Calculations on the monoclinic Mo$_{2}$V$_{7}$ (100) surface (space group C2/m, #12) (17.9 Å thin film) with r²SCAN yield a density of states within about 0.2 eV of the Fermi level of 1.240 states/eV per atom.
With r²SCAN, we obtain for a film, in (110) orientation, of AlZnAuSc (~9 Å thick, outermost Zn replaced by Cd) a density of states within about 0.2 eV of the Fermi level of 0.370 states/eV per atom.
With HSE06, we obtain for the (10-10) surface of MgCu2 (space group P63/mmc) (4.3 Å film) (remark: doubtful) a density of states within about 0.2 eV of the Fermi level of 0.299 states/eV per atom.
Calculations on the orthorhombic Ni$_{2}$Y$_{3}$Si$_{2}$ (010) surface (space group Immm, #71) (8.1 Å thin film) with r²SCAN yield a density of states within about 0.2 eV of the Fermi level of 0.872 states/eV per atom.
Calculations on the fluorite-type Sn$_{2}$Pt (110) surface (6.8 Å thin film) with r²SCAN yield a density of states within about 0.2 eV of the Fermi level of 0.609 states/eV per atom.
With r2SCAN+D3(BJ)-ATM+SOC, we obtain for tetragonal PtB (space group I4/mmm, #139) a density of states within about 0.2 eV of the Fermi level of 0.097 states/eV per atom.
Calculations on a film, in (11$\bar{2}$0) orientation, of Al$_{2}$PtCa (≈9-Å-thick layer, indices in the ordered crystal's lattice basis) with HISS yield a density of states within about 0.2 eV of the Fermi level of 0.368 states/eV per atom.
Calculations on the (100) surface of CaAuIn (space group Pnma) (3.6 Å film) with r²SCAN (remark: doubtful) yield a density of states within about 0.2 eV of the Fermi level of 0.548 states/eV per atom.
Calculations on the trigonal Al$_{2}$CuRu$_{3}$ (11$\bar{2}$0) surface (space group P$\bar{3}$m1, #164) (8.4 Å thin film) with WC yield a density of states within about 0.2 eV of the Fermi level of 1.087 states/eV per atom.
With HSEsol, we obtain for tetragonal Al$_{2}$Pd$_{5}$La (space group I4/mmm, #139) a density of states within about 0.2 eV of the Fermi level of 0.241 states/eV per atom.
Calculations on tetragonal Sn$_{3}$CuBa (space group I4mm, #107) with r²SCAN yield a density of states within about 0.2 eV of the Fermi level of 0.238 states/eV per atom.
Calculations on a film, in (100) orientation, of Ir$_{2}$SrSi$_{2}$ (≈8-Å-thick layer, indices in the ordered crystal's lattice basis) with TASK yield a density of states within about 0.2 eV of the Fermi level of 0.488 states/eV per atom.
With HSE06, we obtain for a film, in (10$\bar{1}$0) orientation, of In$_{2}$PdLa$_{3}$Mg$_{3}$ (roughly 13 angstroms thick, using the ordered phase's crystallographic axes, outermost indium atoms replaced by gallium) a density of states within about 0.2 eV of the Fermi level of 0.768 states/eV per atom.
With HSE06, we obtain for the (0001) surface of VMo6 (space group R-3m) (18.8 Å film) a density of states within about 0.2 eV of the Fermi level of 0.439 states/eV per atom.
Calculations on cubic GaNiRhMn (space group F$\bar{4}$3m, #216) with r2SCAN+rVV10 yield a density of states within about 0.2 eV of the Fermi level of 0.278 states/eV per atom, a mean Fermi velocity of 6.854 10⁵ m/s, a spin polarisation near the Fermi level of 34.73 % and a largest spin moment on one atom of 3.854 μB.
With r2SCAN+SOC, we obtain for the (101) surface of Ti4PtZn (space group P4/mmm) (8.9 Å film) a density of states within about 0.2 eV of the Fermi level of 0.928 states/eV per atom.